First-principles data

trigonal TlAs₂O₆ (P3̄1m) / r²SCAN+rVV10, from the Fermi surface / mean plasma energy ħω_p: 2.85 eV
hexagonal lithium peroxide (P6₃/mmc) / rev-vdW-DF2 / density: 2.34 g/cm³ / E_compound − E_competing phases: -40 meV/atom; vs measured: density = 2.297 g/cm³
orthorhombic TiRu₂O₆ (P2₁2₁2) / DFT (r2SCAN) / elastic shear modulus: 102 GPa / Young's modulus: 267 GPa
PbYBiZrO6 (R3) / r²SCAN+rVV10 / V/N: 15.0 Å3/atom